Computed values

Compound, Symmetry, Case, lab value, Theory, Remark, net magnetic moment μ [Bohr magnetons per atom]
Fe2AlB2(100) slab, "Cmmm, #65", 5.8 Å thick film, -, r2SCAN, -, 0.73
Fe3Ni2(001) slab, "Immm, #71", 6.6 Å thick film, -, LDA, -, 1.79
corundum V2O3, R-3c, -, -, PBEsol, -, 0.44
V3MoO6, "R3, #146", -, -, r2SCAN, doubtful, 0.30
α-TiCl3, -, "sheet, 2-layer-thick film", -, LDA, -, 0.25
L11 NiCu, R-3m, -, -, LDA, -, 0.00
CoPd2Ni, Cmmm, -, -, PBEsol, -, 0.82
NiWO4, P2/c, "(001) surface, 7.4 Å film", -, revPBE, -, 0.33
Pt2Ni3, C2/m, "(001) surface, 4.2 Å film", -, vdW-DF-cx, -, 0.67
HfV2TiO8, Pm, -, -, PBEsol, -, 0.17
CdCuAl4O8, "F-43m, #216", -, -, LDA, -, 0.07
Fe2Ni(0001) slab, "P-3m1, #164", 12.1 Å thick film, -, revPBE, -, 2.02
Fe2SeTe, P-6m2, -, -, PBE, -, 1.21
VPBr, "P63mc, #186", "sheet, 4-layer-thick film", -, r2SCAN+rVV10, -, 0.23
NiAs-type CrTe, -, -, saturation moment per atom = 1.15 μB (NiAs type), PBEsol, -, 1.96
EuS, Fm-3m, "(001) surface, 5.7 Å film", -, PBEsol, -, 3.49
CoCu, "P2/m, #10", -, -, WC, -, 0.78
NiO8ICl, "R3, #146", -, -, r2SCAN+rVV10, -, 0.18
NiAs-type CrSb(10-10) slab, -, 7.0 Å thick film, -, PBE, doubtful: a reported test of magnetic order or of stability may not show what is said of it, 1.51
rock-salt HoS(110) slab, -, 3.9 Å thick film, -, PBE, -, 1.64
Fe2CuPdN, P4/mmm, -, -, PBEsol, -, 1.11
MnFe2Ni3(110) slab, "Pmmm, #47", 4.0 Å thick film, -, PBEsol, -, 1.94
Fe2RhCo, "Fm-3m, #225", -, -, PBEsol, -, 2.15
Mn2Fe3(001) slab, "Immm, #71", 18.8 Å thick film, -, PBE, doubtful, 0.44